Formula, System, Theory, Remark, Quadrupole coupling C_Q of ¹⁷O [MHz], Field-gradient asymmetry η
a-InGaZnO4 (cooling rate 270 K/ps), "O atom (bonded to 3 In and 1 Zn; 3.05 Å from the defect) at an O vacancy holding one H (charge +1; as H on metal; the missing O was bonded to 2 In and 2 Zn; nearest metals Zn at 1.7 Å, Zn at 2.0 Å, In at 2.1 Å, In at 3.0 Å and In at 3.5 Å)", DFT (r2SCAN), such values missed their lab check; a learned potential made the glass, -2.69, 0.51